Calculated properties

Compound  Space group  System  Functional  Remark  Result
MoSi2 (molybdenum disilicide)  I4/mmm, tetragonal  Ti atom occupying a Mo lattice site (Ti_Mo)  RPBE on r2SCAN geometries  not checked against measurements; may not be converged with the cell's size  solution energy (against bulk Ti and bulk Mo) 0.34 eV
Cu interstitial in a-Ta50Si20N30  -  atom relaxed after insertion at the largest voids, unweighted mean over sites  PBEsol on r2SCAN geometries  not checked against measurements; a learned potential made the glass  solution energy (against bulk Cu) 0.45 eV
TiAl3 (titanium trialuminide)  I4/mmm, tetragonal  Fe atom occupying an Al lattice site (Fe_Al), most favorable crystallographically distinct site  optB86b-vdW on r2SCAN geometries  not checked against measurements  solution energy (against bulk Fe and bulk Al) 1.23 eV
a-C:H (36 at.% H, C96H54)  -  one Xe atom, lowest-energy site in one cell, centered 2.79 Å from the nearest atom of the pristine glass, shortest contact Xe–H 2.85 Å  rev-vdW-DF2 on r2SCAN+rVV10 geometries  not checked against measurements; the glass is a bond-switching model  solution energy (from the free gas, negative if bound) -0.32 eV
IrAl  Pm-3m, cubic  interstitial S atom (S_i), most favorable position, S surrounded by 2 Al and 3 Ir atoms, supplied by H2S decomposition with H2 evolution  PBEsol on rescaled r2SCAN geometries  not checked against measurements; the real crystal is probably full of vacancies, unlike this ideal one; the small cell strains the interstitial, raising its energy  solution energy (without zero-point energy) 6.45 eV; solution energy (with zero-point energy from r2SCAN) 6.39 eV
an extra Na atom in amorphous WO3  -  charge +1, Fermi level at mid-gap, mean over cells' lowest sites  DFT-r2SCAN  not checked against measurements; a learned potential made the glass  solution energy (against bulk Na) -4.59 eV; solution energy (against a free Na atom) -5.67 eV
BPSG oxide with atomic ratios B/Si = 3/14 and P/Si = 2/14 (simulation cell Si28B6P4O75)  -  one Cl2 molecule, lowest-energy site in one cell, centered 2.87 Å from the nearest atom of the pristine glass, shortest contact Cl–O 2.40 Å  PBE0-D3(BJ) on r2SCAN+rVV10 geometries  not checked against measurements; the glass is a bond-switching model  solution energy (from the free gas, negative if bound) -0.19 eV
a-TiO2  -  one He atom, lowest-energy site in one cell, centered 2.32 Å from the nearest atom of the pristine glass, shortest contact He–O 2.40 Å  PBE0-D3(BJ) on r2SCAN+rVV10 geometries  not checked against measurements; a learned potential made the glass  solution energy (from the free gas, negative if bound) 0.14 eV
Ir (iridium)  Fm-3m, cubic  F–vacancy complex, F coordinated by 9 Ir, vacancy formation energy included, F from HF releasing H2  DFT-r2SCAN  not checked against measurements  solution energy (without zero-point energy) 4.55 eV; solution energy (with zero-point energy) 4.47 eV
Ta2AlC  P63/mmc  Co on Ta's site  PBEsol on r2SCAN geometries  not checked against measurements  solution energy (against bulk Co and bulk Ta) 2.22 eV
TaC (tantalum carbide)  Fm-3m, cubic  interstitial O atom (O_i), energetically preferred site, O with 1 neighboring C, referenced to O2 gas  r2SCAN+rVV10 on rescaled r2SCAN geometries  not checked against measurements  solution energy (without zero-point energy) 1.92 eV; solution energy (with zero-point energy from r2SCAN) 1.99 eV
Ni3Si (trinickel silicide)  Pm-3m, cubic  interstitial C atom (C_i), lowest-energy site, C coordinated by 6 Ni, relative to C in diamond  r2SCAN+rVV10 on rescaled r2SCAN geometries  not checked against measurements  solution energy (without zero-point energy) 1.59 eV
Ir interstitial in a-HfSiO4  -  +3 charge state, Fermi level at the middle of the gap, averaged over supercells using the most stable site in each  DD-PBE0 on r2SCAN geometries  not checked against measurements; a learned potential made the glass  solution energy (against a free Ir atom) -2.05 eV
an extra In atom in organosilicate glass (SiCOH) with two methyl groups to three Si  -  charge +2, Fermi level at mid-gap, mean over cells' lowest sites  PBEsol on r2SCAN geometries  not checked against measurements; the glass is a bond-switching model  solution energy (against bulk In) 4.49 eV; solution energy (against a free In atom) 1.77 eV
NiSi (nickel monosilicide)  Pnma, orthorhombic  Pt atom occupying a Si lattice site (Pt_Si), rich conditions defined by equilibrium with the elemental solids or by vacancy formation energies falling to zero, other intermetallic or compound phases disregarded  DFT-r2SCAN  not checked against measurements; may not be converged with the cell's size  solution energy (Ni-rich, Pt from bulk Pt) 0.27 eV; solution energy (Si-rich, Pt from bulk Pt) 1.22 eV
an extra La atom in amorphous SiO2 with one OH group to six Si  -  charge +2, Fermi level at mid-gap, mean over cells' lowest sites  DFT-r2SCAN  not checked against measurements; the glass is a bond-switching model; charge or spin leaves the guest in some cells  solution energy (against bulk La) -1.34 eV; solution energy (against a free La atom) -5.27 eV
Ta  Im-3m  interstitial Ni  optB86b-vdW on r2SCAN geometries  not checked against measurements  solution energy (against bulk Ni) 2.60 eV
Rh (rhodium)  Fm-3m, cubic  Cl–vacancy complex, Cl neighboring 12 Rh, incl. vacancy formation, μ_Cl from Cl2(g)  r2SCAN+rVV10 on rescaled r2SCAN geometries  not checked against measurements  solution energy (without zero-point energy) 2.64 eV; solution energy (with zero-point energy from r2SCAN) 2.64 eV
Si32C16O48H32 model of organosilicate glass (SiCOH) in which one bridge in four is CH2  -  one CH4 molecule, guest in the most stable position of one cell, its centre 2.81 Å from the nearest atom of the empty glass, nearest guest–host pair H–H at 2.49 Å  PBE0-D3(BJ) on r2SCAN+rVV10 geometries  not checked against measurements; the glass is a bond-switching model  solution energy (from the free gas, negative if bound) -0.33 eV
an extra Mo atom in silicon-rich hydrogenated amorphous silicon nitride (SiN:H) with 13% H  -  charge +1, Fermi level at mid-gap, mean over cells' lowest sites  DD-PBE0 on r2SCAN geometries  not checked against measurements; the glass is a bond-switching model  solution energy (against a free Mo atom) -2.92 eV
Sn interstitial in a-Ta36Si14N50  -  atom relaxed after insertion at the largest voids, unweighted mean over sites  RPBE on r2SCAN geometries  not checked against measurements; a learned potential made the glass; the glass settled further at some sites  solution energy (against bulk Sn) 1.96 eV
Mo interstitial in a-Hf41Si11N48  -  atom relaxed after insertion at the largest voids, unweighted mean over sites  PBEsol on r2SCAN geometries  not checked against measurements; a learned potential made the glass  solution energy (against bulk Mo) 0.94 eV
Ru interstitial in a-HfSiO4  -  q = 0, ensemble mean over amorphous models, lowest-energy site in each  HSE06 on r2SCAN geometries  not checked against measurements; a learned potential made the glass  solution energy (against a free Ru atom) -1.97 eV
a-Nb2O5  -  one H2 molecule, lowest-energy site in one cell, centered 2.46 Å from the nearest atom of the pristine glass, shortest contact H–Nb 2.46 Å  rev-vdW-DF2 on r2SCAN+rVV10 geometries  not checked against measurements; a learned potential made the glass  solution energy (from the free gas, negative if bound) -0.11 eV